Simulation summary

With r2SCAN, we obtain for Fe4Ni15W (P4/mmm, #123) an average volume per atom of 11.0 Å³/atom.

With r2SCAN, we obtain for Cs2CuF4 (I4/mmm) a μ_Cu of 0.73 Bohr magnetons and a μ_F of 0.07 Bohr magnetons.

With r2SCAN with spin–orbit coupling, we obtain for C13H12ClNO (P2_1, #4) a SOC-induced valence-band spin splitting of 2 meV and a spin splitting Δ_CB of 0.00 meV.

Calculations on Cs2K2O6RbRe (C2/m, #12) with r2SCAN with spin–orbit coupling yield a r2SCAN band gap with spin-orbit coupling of 2.59 eV.

Calculations on ScNi5Zn7 (Imm2) with r2SCAN yield a free-carrier plasma energy without interband screening of 4.47 eV, a minimum Drude plasma frequency over polarization directions of 3.22 eV, a first (lowest) plasmon energy of 13.27 eV, a localised surface plasmon Q factor (−ε_1/ε_2) for 633 nm light of 0.35, a solar absorptance of an opaque sample of 34 % and a light transmittance τ_v of a 10 nm layer of 25 %.

Calculations on MgPd2Pt (Fm-3m) with r2SCAN yield a free-carrier plasma energy without interband screening of 2.59 eV, a solar absorptance of an opaque sample of 40 %, a light transmittance τ_v of a 10 nm layer of 19 % and an average interband contribution to Im(ε) in the 800–2500 nm range of 41.

Calculations on MoV3 (Fm-3m, #225) with r2SCAN yield a wavelength of the reflectance dip of 420 nm and a reflectance at the dip minimum of 53 %.

Calculations on N6NpSr3Th2 (C2/m, #12) with r2SCAN yield an electron effective mass along the b axis of 0.37 mₑ, an electron effective mass in a direction tilted 8 degrees from the a axis of 0.38 mₑ and a conduction-band effective mass at 8° from the normal to the (001) plane of 0.42 mₑ.